Computed values

non-SCC DFTB (tight binding) gives silica (space group Fd3̄m, no. 227) ((111) plane strained biaxially by +0.5%) a frequency of the lowest Γ-point optical mode (negative values denote imaginary frequencies) of -93.49 cm⁻¹.
r2SCAN gives CuGa₅Se₈ (space group F4̄3m, no. 216) a frequency of the lowest Γ-point optical mode (negative values denote imaginary frequencies) of 46.35 cm⁻¹.
Stillinger-Weber (force field) predicts that Cd₄HgZnS₆ (space group Cm, no. 8) has a frequency of the lowest Γ-point optical mode (negative values denote imaginary frequencies) of 70.97 cm⁻¹.
PET-OMAD-S (machine-learned potential) predicts that Ta₆AlSiC₄ (space group P6̄m2, no. 187) has a frequency of the lowest Γ-point optical mode (negative values denote imaginary frequencies) of 52.51 cm⁻¹.
SevenNet-l3i5 (machine-learned potential) gives Mn3AgZn4 (space group Cmmm) a frequency of the lowest Γ-point optical mode (negative values denote imaginary frequencies) of 70.67 cm⁻¹.
PET-MAD-S 1.6 (machine-learned potential) predicts that BST50 (space group P4/mmm, no. 123) has a frequency of the lowest Γ-point optical mode (negative values denote imaginary frequencies) of -154.7 cm⁻¹.
rVV10 predicts that SnGeO₂ (space group P4/nmm, no. 129) ((001) plane strained biaxially by +0.75%) has a frequency of the lowest Γ-point optical mode (negative values denote imaginary frequencies) of -81.74 cm⁻¹.
LDA gives a sheet of zirconium disulfide a frequency of the lowest Γ-point optical mode (negative values denote imaginary frequencies) of 161.4 cm⁻¹.
PET-OMat-S (machine-learned potential) predicts that PtIn2 (space group Fm-3m) (+2% biaxial strain in the (001) plane) has a frequency of the lowest Γ-point optical mode (negative values denote imaginary frequencies) of 116.2 cm⁻¹.
EAM (force field) gives Ag2CuAl (space group P4/mmm) a frequency of the lowest Γ-point optical mode (negative values denote imaginary frequencies) of 108.2 cm⁻¹.
r2SCAN+D4 gives GaAlSb2 (space group Pmn21) a frequency of the lowest Γ-point optical mode (negative values denote imaginary frequencies) of 57.57 cm⁻¹.
LDA gives Al₂AsP (space group P4̄m2, no. 115) (uniaxial strain ε = +1.5% along [001]) a frequency of the lowest Γ-point optical mode (negative values denote imaginary frequencies) of 116.4 cm⁻¹ and a mean high-frequency relative permittivity of 8.964.
PET-OMat-S (machine-learned potential) gives lithium arsenide (space group Fm3̄m, no. 225) a frequency of the lowest Γ-point optical mode (negative values denote imaginary frequencies) of 174.7 cm⁻¹.
PBE predicts that LiF2H (space group R-3m) (+1% biaxial strain in the (0001) plane) has a frequency of the lowest Γ-point optical mode (negative values denote imaginary frequencies) of 150.5 cm⁻¹, a mean high-frequency relative permittivity of 1.892, an orientationally averaged refractive index in the long-wavelength limit of 1.375 and a birefringence Δn (n_e − n_o) of 0.099. Measurements on unstrained LiF2H (R-3m) find a refractive index of 1.408 (at 589 nm, greatest principal value).
PET-OMat-S (machine-learned potential) gives strontium aluminum niobate (space group P4/mmm, no. 123) a frequency of the lowest Γ-point optical mode (negative values denote imaginary frequencies) of 94.97 cm⁻¹.
PET-MAD-S 1.6+D3(BJ) (machine-learned potential) gives calcium orthostannate (space group Pbam, no. 55) (uniaxial strain ∥ [001]: -1.5%, transverse dimensions constant) a frequency of the lowest Γ-point optical mode (negative values denote imaginary frequencies) of 107.0 cm⁻¹.
optB88-vdW predicts that WSTe (space group R3m) (+0.5% biaxial strain in the (0001) plane) has a frequency of the lowest Γ-point optical mode (negative values denote imaginary frequencies) of 147.6 cm⁻¹.
GFN1-xTB (tight binding) gives ZrSnPt₂S₈ (space group C2/m, no. 12) a frequency of the lowest Γ-point optical mode (negative values denote imaginary frequencies) of -31.04 cm⁻¹.
PBEsol predicts that KO₃Cl phase II has a frequency of the lowest Γ-point optical mode (negative values denote imaginary frequencies) of 97.54 cm⁻¹, a mean high-frequency relative permittivity of 2.481, an orientationally averaged refractive index in the long-wavelength limit of 1.575 and a birefringence Δn (n_e − n_o) of -0.125. Measurements on KO3Cl (P21/m) find a size of the birefringence of 0.115 (at 589 nm). Measurements on KO3Cl (monoclinic, P21/m) find a refractive index of 1.409 (at 589 nm, lower of two listed indices).
PBE predicts that MgZn₃O₄ (space group P3m1, no. 156) (uniaxial strain ∥ [0001]: -3%, transverse dimensions constant) has a frequency of the lowest Γ-point optical mode (negative values denote imaginary frequencies) of 72.49 cm⁻¹.
PET-OMat-S+D3(BJ) (machine-learned potential) predicts that In3P2As (space group Imm2) has a frequency of the lowest Γ-point optical mode (negative values denote imaginary frequencies) of 54.45 cm⁻¹.
PET-OMAD-S+D3(BJ) (machine-learned potential) predicts that Ge₃Sn₃N₈ (space group P6̄, no. 174) has a frequency of the lowest Γ-point optical mode (negative values denote imaginary frequencies) of -136.0 cm⁻¹.
PBE gives 1T-platinum ditelluride ((101̄0) plane strained biaxially by -0.5%) a frequency of the lowest Γ-point optical mode (negative values denote imaginary frequencies) of 100.6 cm⁻¹.
LDA predicts that a sheet of Bi₂Se₂Te has a frequency of the lowest Γ-point optical mode (negative values denote imaginary frequencies) of 43.77 cm⁻¹.